{"compound": "amorphous Si3N4 film surface with NH2 and NH site densities of 4.3 and 4.3 nm⁻², respectively", "system": "reaction N-H* + Ru(C6H6)(chd) → N-Ru(C6H6)(chd·H)* (Ru(C6H6)(chd) = (benzene)(1,3-cyclohexadiene)ruthenium) at a full inhibitor layer of acetic acid (bound by AcOH + NH2* → C2H3O2* + NH3; 4.3 per nm²), less one molecule per cell,, 1.16 nm² surface unit cell", "method": "r2SCAN+rVV10", "remark": "a spectator ligand has slipped on or left its metal; one patch of a glass that a learned potential made; the slab has a lower form", "QTAIM charge of the reacting N atom at the transition state [e]": -1.97, "QTAIM charge of the reacting H atom at the transition state [e]": 0.12, "QTAIM charge of the reacting Ru atom at the transition state [e]": 0.67, "QTAIM charge of the reacting C atom at the transition state [e]": -0.10}
{"compound": "otherwise clean GaN(10-10)", "system": "reaction CH3* + H* → CH2* + H2(g) (elimination from an adsorbed fragment; the group's H leaves with the other site's H) at two bonded surface atoms (Ga-CH3 and N-H), 1.32 nm² cell", "method": "r2SCAN+rVV10", "qB(reacting N, TS) [e]": -1.56, "qB(reacting C, TS) [e]": -0.31}